α-cristobalite-phase SiO2(101) with 4.9 surface Si-H species per nm², O atom (in HO2; bonded to O, and to Si of the surface) of reacted O2 (turned into HO2 (with H from the slab, on Si)), coverage 0.61 per nm² / PBEsol ΔSCF on r2SCAN+rVV10 geometries (remark: not checked against measurements; other products may be lower; less sure, as electrons probably drifted into a level that the hole pulls down) / O 1s XPS peak shift in binding energy, referenced to O with 2 bonded H neighbours in H2O vapour -0.89 eV
hydroxylated (-111) surface of monoclinic HfO2 with 2.3 terminal and 2.3 bridging OH groups per nm², O atom (in C2CoNO3; bonded to C; one of 2 alike) of the adsorbed product of the step Co(CO)3(NO) → Co(CO)2(NO)* + CO, coverage 0.76 per nm² / PBEsol ΔSCF on r2SCAN+rVV10 geometries (remark: not checked against measurements; the product may have lower forms; less sure, as electrons probably drifted into a level that the hole pulls down) / EB(O 1s) − EB(O 1s, O bonded to C in Co(CO)3(NO) gas) -1.86 eV
amorphous Al2O3 on amorphous InGaZnO4, O atom (bonded to 1 H at 0.96 Å, 1 In at 2.14 Å and 1 Zn at 2.26 Å; bonded to the added H; 4.7 Å into the amorphous InGaZnO4 from the interface) at C on O's site with added H (charge +5; 2.7 Å into the amorphous InGaZnO4 from the interface) in a stack / PBEsol ΔSCF on HSE06 geometries (remark: atoms' shifts narrowly missed their lab check; one small model of the interface; includes a wider rearrangement of the stack; atoms move off their sites) / O 1s binding energy shift with respect to the same atom without the defect 1.99 eV / initial-state term of ΔEB(O 1s) relative to the same atom in the defect-free model 1.41 eV / core-hole screening contribution to the O 1s shift with respect to the same atom in the absence of the defect 0.58 eV
monoclinic ZrO2 in P21/c, Ir on Zr's site, charge -3, atom: O with 1 Ir at 2.07 Å and 3 Zr at 2.11 to 2.25 Å, 2.1 Å from the defect / PBEsol ΔSCF on r2SCAN geometries (remark: such values missed their lab check) / O 1s binding energy shift with respect to the corresponding site in the pristine bulk -0.43 eV / ΔEB(O 1s) relative to the perfect-crystal O site average -0.21 eV
amorphous Al2O3 capped with amorphous ZrO2, O atom (bonded to 1 Al at 1.96 Å and 2 Zr at 1.99 to 2.13 Å; 2.3 Å from the defect's centre; 0.9 Å into the amorphous ZrO2 from the interface) at an O vacancy (charge 0; 1.1 Å into the amorphous Al2O3 from the interface) in a stack / PBEsol ΔSCF on HSE06 geometries (remark: atoms' shifts narrowly missed their lab check; one small model of the interface) / O 1s binding energy shift with respect to the same atom without the defect 0.14 eV / initial-state term of ΔEB(O 1s) relative to the same atom in the defect-free model 0.09 eV / core-hole screening contribution to the O 1s shift with respect to the same atom in the absence of the defect 0.05 eV
amorphous InGaZnO4, O atom (neighbours Ga at 2.02 Å (which has 5 O), In at 2.08 Å (5 O), In at 2.10 Å (5 O), Zn at 2.40 Å (5 O); 2.55 Å from the defect) at an O vacancy with one H 2.2 Å away (charge -1; as H on metal; the missing O was bonded to 1 In, 1 Ga and 1 Zn; the metals nearest to the vacant site are In at 1.6 Å, Ga at 1.7 Å, Zn at 2.5 Å, Zn at 2.7 Å and Ga at 3.7 Å) / LAK ΔSCF on r2SCAN geometries (remark: not checked against measurements; a learned potential made the glass; metals trap two of the electrons, and in HSE06 such forms are almost never as stable as charge +1; without the cell's charged background, about 0.2 eV higher per unit of positive charge) / core-electron binding energy shift ΔCEBE of O 1s from the O mean in the defect-free film -0.52 eV
amorphous ZrO2 between Pt(111) electrodes, O atom (bonded to 3 Zr at 2.02 to 2.52 Å; 4.4 Å into the amorphous ZrO2 from the electrode's outer plane) in a stack / PBEsol ΔSCF on r2SCAN geometries (remark: atoms' shifts narrowly missed their lab check; one small model of the interface; the shift's zero is unsure by a few tenths of an eV) / O 1s binding energy shift relative to the average in amorphous ZrO2 at 3 to 5.5 Å from the metal -0.29 eV / initial-state shift of the oxygen 1s binding energy from its average in the amorphous ZrO2 at distances of 3 to 5.5 Å from the metal -0.11 eV / screening contribution to the O 1s binding energy shift relative to the average at 3–5.5 Å from the metal in amorphous ZrO2 -0.18 eV
HfZrO4 in Pc, Ga on Hf's site next to W on Hf's site, polar orthorhombic phase, Hf and Zr in alternate (001) planes, charge +1, atom: O with 1 Ga at 2.07 Å, 1 W at 2.18 Å and 2 Zr at 2.18 to 2.39 Å, 2.1 Å from the defect / PBEsol ΔSCF on r2SCAN geometries (remark: such values missed their lab check) / O 1s binding energy shift with respect to the corresponding site in the pristine bulk 0.05 eV / ΔEB(O 1s) relative to the perfect-crystal O site average 0.27 eV